According to PBEsol+D3(BJ), ordered SrTe0.5S0.5 in P4/mmm has an energy of mixing from SrTe and SrS in the Fm-3m structure of 104.3 meV/atom.